Simulation summary

With r2SCAN+rVV10//rev-vdW-DF2, we obtain for NiCp adsorbed on Al/Ni-terminated NiAl(110) precovered with 1.8 Ni(Cp) per nm² (1.64 nm² cell) (remark: the same calculation in rev-vdW-DF2 missed its lab check on clean surfaces; the clean surface's cell may differ in width) a change in adsorption energy from the clean surface (positive if weaker) of 0.13 eV.
Calculations on a Zn atom (neighbours O at 1.93, 1.94 and 1.99 Å; H at 1.72 Å; nearest metal Zn at 2.88 Å; 1.72 Å from the defect) at an O vacancy holding two H (charge 0; as two H on metals; the missing O was bonded to 2 In and 2 Zn; nearest metals Zn at 2.1 Å, In at 2.2 Å, Zn at 2.6 Å, In at 3.2 Å and Ga at 3.4 Å) in amorphous InGaZnO4 of low density (5.24 g/cm³) with LAK on r2SCAN geometries (remark: such values missed their lab check; a learned potential made the glass; includes a lasting rearrangement of the glass) yield a quadrupole coupling C_Q of ⁶⁷Zn of 16.3 MHz and a field-gradient asymmetry η of 0.85.
With r2SCAN+rVV10//rev-vdW-DF2, we obtain for the elementary step *OH → *H + *O on Ir(211) (remark: not checked against measurements) a reaction energy (each species adsorbed separately) of -0.32 eV.
Calculations on the gas-phase ion-pair formation e⁻ + SiEt(OMe)2 → Si(OMe)2⁺ + C2H5⁻ + e⁻ with B2GP-PLYP-D3(BJ)//ωB97X-D3(BJ) (remark: not checked against measurements) yield a thermochemical threshold energy at 0 K of 10.27 eV.